First-principles data

Compound	System	Functional	Remark	Result
(101) face of α-cristobalite (SiO2) bearing 4.9 silicon–hydrogen bonds per square nanometer	reaction Si-H* + RuO4 → Si-(RuO4·H)*, A = 1.63 nm², P = 10 Pa	transition-state theory on optB88-vdW//r2SCAN+rVV10	r2SCAN+rVV10 missed its lab check on sticking probabilities; a lower, reacted state exists	activation energy for reaction out of the adsorbed state from the Arrhenius equation at 250 °C 0.38 eV; log10[k(250 °C)/s⁻¹] for the adsorbed precursor state reacting 8.2; log10 k_r (reverse reaction, k_r in s⁻¹) at 250 °C -14.3; log10 of the fraction of impinging molecules that react at 250 °C -4.3
bare Ru(0001)	reaction HfCl4 → HfCl4* (between the inhibitors) at a full inhibitor layer of (dimethylamino)dimethyl(octyl)silane (bound by SiMe2(nOct)(NMe2) → SiC12H28N* + ½ H2; 1.9 per nm²), 1.57 nm² cell	rev-vdW-DF2//r2SCAN+rVV10	not checked against measurements; the inhibitors move aside, over an unknown barrier	reaction energy from the separated reactants to the adsorbed products -1.92 eV
amorphous HfO2 with 6.7 OH/nm²	reaction [C7H7N]H* + Hf(NMe2)4 → [C7H7N]Hf(NMe2)3* + HNMe2 (Hf(NMe2)4 = tetrakis(dimethylamido)hafnium) at a full inhibitor layer of p-toluidine (bound by toluidine + OH* → C7H8N* + H2O; 4.2 per nm²), less one molecule per cell,, 1.19 nm² surface unit cell	HSE06-D3(BJ)//r2SCAN+rVV10	not checked against measurements; one patch of a glass that a learned potential made; other bonds change too	reaction energy from the separated reactants to the adsorbed products 0.91 eV; E(separated products) − E(separated reactants) -0.02 eV
TiN (100), bare	RuO4 adsorbed on a full inhibitor layer of acetic acid (bound by AcOH → C2H3O2* + ½ H2; 5.6 per nm²), less one molecule per cell,, A = 1.78 nm², P = 10 Pa	transition-state theory on rev-vdW-DF2//r2SCAN+rVV10	not checked against measurements; its electronic state is in doubt; with estimated vibrations	base-10 logarithm of the equilibrium fractional coverage of the intact adsorbate at 250 °C, without reactions 0.0
clean W(110) surface	bis(acetylacetonato)dioxomolybdenum adsorbed on a full inhibitor layer of aniline (bound by aniline → C6H6N* + ½ H2; 2.7 per nm²), A = 1.48 nm², P = 10 Pa	transition-state theory on optB88-vdW//r2SCAN+rVV10	not checked against measurements; with estimated vibrations	base-10 logarithm of the equilibrium fractional coverage of the intact adsorbate at 250 °C, without reactions 0.0
clean Cu(110) surface	reaction MoO2Cl2 → MoO2Cl* + Cl* at a full inhibitor layer of aniline (bound by aniline → C6H6N* + ½ H2; 3.7 per nm²), 1.08 nm² surface unit cell	rev-vdW-DF2//r2SCAN+rVV10	not checked against measurements; an inhibitor lifts off the surface, over an unknown barrier; includes a rearrangement of the surface; the inhibitors move aside, over an unknown barrier; the top may be a constrained point on the way into the layer	ΔE_TS (vs. separated reactants) 0.96 eV